DFT results

| compound | space group | theory | result |
|---|---|---|---|
| BaIrO$_{3}$ | Cmcm, no. 63 | hybrid DFT (HSE06) | sizes of the largest moments within atomic spheres (Ir) 0.47 μB; sizes of the largest moments within atomic spheres (O) 0.19 μB |
| RbCuAuCl$_{6}$ | P1, no. 1 | hybrid DFT (HSE06) | sizes of the largest moments within atomic spheres (Cu) 0.64 μB |
| RaCoOsO$_{6}$ | P312, no. 149 | hybrid DFT (HSE06) | sizes of the largest moments within atomic spheres (Os) 0.45 μB |
| aeschynite-type YCrWO$_{6}$ | - | hybrid DFT (HSE06) | sizes of the largest moments within atomic spheres (Cr) 2.42 μB |